Computed values

## CrNi3Rh12 (P4/mmm)
DFT-HSE06 results
theoretical bandgap: 0.00 eV

## monoclinic antimony(V) fluoride (C2/c, No. 15)
r2SCAN+rVV10 results
C46: -1.7 GPa

## orthorhombic NbNiPd (Pmmn, No. 59)
DFT-r2SCAN results
mean atomic volume: 14.3 Å3/atom

## NiCr15O24 (R3)
r2SCAN+U results
⟨V_Bader⟩(Ni): 8.3 Å^3
⟨V_Bader⟩(Cr): 7.6 Å^3
⟨V_Bader⟩(O): 11.0 Å^3

## cubic InCr2Te4 (Fd-3m, No. 227)
r2SCAN+rVV10 results
d ln μ/d ln V of the magnetic moment μ: 0.48
bulk modulus B: 52.4 GPa

## tetragonal Ta2Ga5 (P4/mbm, No. 127)
DFT-r2SCAN results
ħω_p: 3.47 eV
root-mean-square Fermi velocity: 4.82 ×10⁵ m/s
bulk resistivity × electron mean free path: 20.7 ×10⁻¹⁶ Ω m²
minimum plasma frequency: 3.37 eV
plasma frequency along the direction where it is highest: 3.67 eV
ρ_0λ along the best axis: 20.5 ×10⁻¹⁶ Ω m²

## trigonal La3N2 (P-3m1, No. 164)
r2SCAN+rVV10 results
color coordinate L*: 57
redness (a*): 15
CIELAB yellow-blue coordinate b*: 3
CIELAB chroma: 15

## orthorhombic NdNiGa4 (Cmcm, No. 63)
DFT-r2SCAN results
ε_2^inter(0.5 eV): 88
ε_2^inter(0.75 eV): 55
ε_2^inter(1 eV): 40
ε_2^inter(1.25 eV): 36
ε_2^inter(1.5 eV): 32
ε_2^inter(2 eV): 26

## tetragonal BaNi8As4 (I4/m, No. 87)
DFT-r2SCAN results
Ba 5p orbital occupancy per atom: 6.0
occupied Ba 5p band centre relative to E_F: -14.00 eV
Ni 3d orbital occupancy per atom: 8.9
occupied Ni 3d band centre relative to E_F: -2.07 eV
As 4s orbital occupancy per atom: 1.7
occupied As 4s band centre relative to E_F: -12.31 eV

## trigonal Ba3CoSb2O9 (P-3m1, No. 164)
r2SCAN+U results
slope of E_g versus pressure: 17.8 meV/GPa
theoretical band gap volume deformation potential: -2.48 eV
theoretical V(∂E_g^dir/∂V): -2.47 eV
d ln μ/d ln V of the magnetic moment μ: 0.02
bulk modulus B: 140 GPa

## CaMn2F6 (P42/mnm)
r2SCAN + SOC results
MAE density: -0.072 MJ/m³
magnetocrystalline anisotropy energy: -0.028 meV per magnetic atom

## rhombohedral ScInSe2 (R3m, No. 160)
HSE06 + SOC results
conduction-band effective mass: 0.38 m0

## triclinic C10H26O6P2Sn (P-1, No. 2)
r2SCAN+rVV10 results
C11: 26.7 GPa
C12: 9.7 GPa
C13: 2.6 GPa
C22: 19.6 GPa
C23: 5.9 GPa
C33: 23.1 GPa

## WCr5 (Cmmm)
DFT-r2SCAN results
W-projected spin moment magnitude from a calculation with spin-orbit coupling: 0.73 μ_B
total spin moment M_spin with spin–orbit coupling (SOC): 0.17 μB per formula unit

## orthorhombic Ti2NbSi (Cmcm, No. 63)
DFT-r2SCAN results
optical reflectivity R at 450 nm: 51 %
optical reflectivity R at 550 nm: 54 %
optical reflectivity R at 633 nm: 56 %
optical reflectivity R at 650 nm: 57 %

## monoclinic Mg3Ti2TaN6 (C2/m, No. 12)
DFT-r2SCAN results
⟨V_Bader⟩(Mg): 4.6 Å^3
⟨V_Bader⟩(Ti): 7.5 Å^3
⟨V_Bader⟩(Ta): 9.7 Å^3
⟨V_Bader⟩(N): 13.6 Å^3

## tetragonal Ca2Au7Ge (P-4m2, No. 115)
DFT-r2SCAN results
theoretical band-gap energy (incl. SOC): 0.00 eV

## orthorhombic La4InSnN (Cmcm, No. 63)
DFT-r2SCAN results
ħω_p: 1.45 eV
root-mean-square Fermi velocity: 2.30 ×10⁵ m/s
bulk resistivity × electron mean free path: 57.7 ×10⁻¹⁶ Ω m²
minimum plasma frequency: 1.37 eV
plasma frequency along the direction where it is highest: 1.49 eV
ρ_0λ along the best axis: 55.2 ×10⁻¹⁶ Ω m²

## orthorhombic V12CrGa3 (Pmmm, No. 47)
DFT-r2SCAN results
mean atomic volume: 13.4 Å3/atom

## orthorhombic Tl2HfSnS5 (Cmc2_1, No. 36)
r2SCAN+rVV10 results
enthalpy of formation: -0.90 eV atom⁻¹

## orthorhombic Y2CrSbO7 (Imma, No. 74)
r2SCAN+U results
conduction-band effective mass: 0.70 m0

## tetragonal PdInTaO6 (P4_2nm, No. 102)
DFT-HSE06 results
theoretical direct band gap: 2.61 eV
theoretical band-gap energy (incl. SOC): 2.48 eV
theoretical direct gap E_g,dir with spin-orbit coupling included: 2.63 eV

## tetragonal Sr2Pd4ZnGa3 (P-4m2, No. 115)
DFT-r2SCAN results
density of states at the Fermi energy: 0.45 per eV per atom

## rhombohedral KRhTe2 (R-3m, No. 166)
DFT-HSE06 results
theoretical bandgap: 1.02 eV